Computed values

| compound | space group | functional | compression modulus [GPa] |
|---|---|---|---|
| La5Pb2O12 | C2/m | r²SCAN | 123 |